Computed values

Ag₂BaO₂ in I4₁/amd was studied in GGA-PBE, where its density equals 6.63 g/cm³, its energy above competing phases equals 6 meV/atom and its cohesive energy equals 3.78 eV/atom.

Within r²SCAN, iron oxyhydroxide in R3m is found to have a net moment of 0.62 μB per atom.

Within PBE0, TlNiCl₃ in Pm-3m is found to have a calculated least direct gap of 3.87 eV and a density of 5.35 g/cm³.

Within r²SCAN, YGeSi in Cmcm is found to have a bulk modulus of 83 GPa.

Within r²SCAN, NaMoF₄ in P2₁/c is found to have a largest atomic moment of 1.65 μB, a magnetisation of 0.00 T and a lead of parallel spins over the best other order of -17 meV per magnetic atom.

Within r2SCAN+rVV10, NaCaBi in F-43m is found to have a density of 4.40 g/cm³, an energy above competing phases of 27 meV/atom and a cohesive energy of 2.78 eV/atom.

Within GGA-PBE, CrSeBr in F-43m is found to have a calculated band gap of 0.99 eV.

Within r²SCAN, GdB4 in P4/mbm is found to have an energy of formation of -0.65 eV per atom.

Within r²SCAN, Sc₂OsCl₂ in P-3m1 is found to have a density of 5.67 g/cm³, a cohesive energy of 5.10 eV/atom and a states at Fermi level of 0.19 per eV per atom.

Within r2SCAN+rVV10, Sn₂GeTe₃ in P-3m1 is found to have a net moment of 0.00 μB per atom.

NaTiO₂F in Pna2₁ was studied in r²SCAN, where its volume equals 11.1 Å³ per atom.

Cs₃ScSiS₅ in C2/m was studied in HSE, where its calculated band gap equals 3.33 eV.

Within HSEsol, NaNbS₂ in P6₃/mmc is found to have a calculated band gap of 1.07 eV.

Within r²SCAN, MgPH2Br in P2221 is found to have an energy of formation of -0.65 eV per atom.

RbTiCl₄ in Cmc2₁ (bands: r2scan) was studied in r²SCAN, where its width W of the frontier d bands equals 0.74 eV, its strongest hopping in the frontier d bands equals 0.111 eV, its dimensions in which the strong hoppings join the ions equals 2 and its spread of the frontier d orbitals' levels equals 0.13 eV.

magnesium metasilicate perovskite was studied in r²SCAN, where its density equals 4.10 g/cm³, its energy above competing phases equals 201 meV/atom and its cohesive energy equals 5.85 eV/atom. Experiment gives it a density of 4.1 g/cm³ (perovskite, 298 K, magnesium end-member).

RbSn in C2/c was studied in HSE, where its calculated band gap equals 1.21 eV.

Within GGA-PBE, cryolite-type Na3YBr6 in P21/c is found to have a density of 3.41 g/cm³, an energy above competing phases of 15 meV/atom and a cohesive energy of 3.28 eV/atom.

Within r²SCAN, Na5Ni2Sn5As6 in P3m1 is found to have a density of 4.90 g/cm³, an energy above competing phases of 40 meV/atom, a cohesive energy of 3.04 eV/atom and a states at Fermi level of 0.25 per eV per atom.

CrAsTe₃ in P3m1 was studied in r2SCAN+rVV10, where its net moment equals 0.00 μB per atom.

Ba₂CuO₃ in Immm was studied in r²SCAN, where its density equals 6.15 g/cm³, its energy above competing phases equals 43 meV/atom and its cohesive energy equals 4.89 eV/atom.

Na(NH₃)H in Cc was studied in r²SCAN, where its density equals 1.19 g/cm³, its energy above competing phases equals 55 meV/atom and its cohesive energy equals 2.80 eV/atom.

Within r²SCAN, HfTiS2 in P-6m2 is found to have a bulk modulus of 152 GPa.

Within r2SCAN+U, with Gd³⁺ and U = 5 eV, gadolinium nitride in Fm-3m (U: 5, valence: 3) is found to have a position of the highest filled 4f level by r2SCAN+U of -6.1 eV and a position of the lowest empty 4f level by r2SCAN+U of 5.5 eV.

RbAuBr3 in C2/m was studied in r2SCAN+rVV10, where its density equals 5.35 g/cm³, its energy above competing phases equals -6 meV/atom and its cohesive energy equals 2.78 eV/atom.

NaErSe₂ in R-3m was studied in r2SCAN+rVV10, where its volume equals 24.6 Å³ per atom.

Within DD-r2SCANH with spin-orbit coupling, HgBrCl in Pnma is found to have an excess of the least direct gap over the band gap by DD-r2SCANH of 0.10 eV.

sodium scandium tetrafluoride in I4₁/amd was studied in r²SCAN, where its energy of formation equals -3.81 eV per atom.

Within HSE, W3Se2Br12 in C2/m is found to have a calculated least direct gap of 1.35 eV.

B1 beryllium oxide was studied in GGA-PBE, where its energy of formation equals -2.25 eV per atom. Measurements on BeO (P63mc) find a formation enthalpy of -608 kJ/mol (298 K).

Within DD-r2SCANH, boron oxide-II is found to have an excess of the least direct gap over the band gap by DD-r2SCANH of 0.22 eV.

Within r2SCAN+U, LiVF₃ in R3c is found to have a density of 3.51 g/cm³ and an energy above competing phases of 23 meV/atom.